{"formula": "aqueous [Co(C4H3O6)(H2O)3]", "case": "octahedral, singlet, ligand bound by 1 alcohol O and 2 carboxyl O, protonated at alcohol O; ligand, in any protonation state: L-tartrate", "xc": "B3LYP-D4/C-PCM with 12 explicit outer waters", "mean bond length from Co to the ligand's alcohol O [Å]": 1.872, "mean bond length from Co to the ligand's carboxyl O [Å]": 1.905, "mean bond length from Co to water [Å]": 1.947, "number of hydrogen bonds donated to the outer waters": 6, "number of hydrogen bonds accepted from the outer waters": 6}